Simulation summary

Compound, Space group, Theory, Result
hexagonal Mg₄IrPtGe₂, No. 187, DFT (r2SCAN), dip position in the reflection spectrum 700 nm; minimum reflectance of the dip 46 %
Mn4NiIrAl2, P-4m2, DFT (r2SCAN), Fermi-level DOS projected onto Mn 3d orbitals (per eV per Mn atom) 0.45; Fermi-level DOS projected onto Ni 3d orbitals (per eV per Ni atom) 0.44; Fermi-level DOS projected onto Ir 5d orbitals (per eV per Ir atom) 0.34; Fermi-level DOS projected onto Al 3p orbitals (per eV per Al atom) 0.24
monoclinic Y₂Sc₃Pt₄, No. 14, DFT (r2SCAN), electron occupation of the 4d subshell per yttrium atom 2.0; EF-referenced center of mass of the occupied Y 4d partial DOS -2.80 eV; electron occupation of the 3d subshell per scandium atom 1.8; EF-referenced center of mass of the occupied Sc 3d partial DOS -2.63 eV; electron occupation of the 5d subshell per platinum atom 9.0; EF-referenced center of mass of the occupied Pt 5d partial DOS -3.78 eV
NbAsO4, P-1, DFT (r2SCAN), nearest-neighbour bond length d(As–O) 1.76 angstrom; nearest-neighbour bond length d(Nb–O) 1.80 angstrom
Ra2YbAmO6, Fm-3m, DFT (r2SCAN), effective density of states in the valence band at 300 K 3.2e+20 cm⁻³; ΔE to next VB (same spin) 0.03 eV; absolute VBM↑–VBM↓ separation 0.03 eV
orthorhombic CaIrGaSn, No. 36, DFT (r2SCAN), formation energy from the elements -0.65 eV/atom
tetragonal Tl₃ZnBr₅, No. 140, r²SCAN shifted to the HSE06 gap with spin–orbit coupling, refractive index at 589 nm (E ⊥ c) 2.35; refractive index nc at 589 nm 2.29
LiTlCl4, C2/m, hybrid DFT (HSE06), theoretical smallest direct gap 3.30 eV; theoretical fundamental gap including spin–orbit effects 3.25 eV; theoretical Eg^dir (with SOC) 3.31 eV